First-principles data

oxygen vacancy in amorphous indium–zinc oxide (In:Zn atomic ratio 5:1), 174-atom cell, configuration 3 / HISS + transition-state theory with r2SCAN prefactors (remark: a learned potential made the glass; not checked against measurements; corrected for the glass's own relaxation) / log10 of the diffusivity's Arrhenius prefactor in cm²/s (charge +2, 100 to 400 °C): -0.5
O-site vacancy in amorphous quaternary In–Ga–Zn–O, In:Ga:Zn = 4:1:1, 174-atom cell, configuration 5 / HSE06 + transition-state theory with r2SCAN prefactors (remark: a learned potential made the glass; not checked against measurements; a lower path may be missing) / log10 of the diffusivity's Arrhenius prefactor in cm²/s (charge +2, 100 to 400 °C): -0.6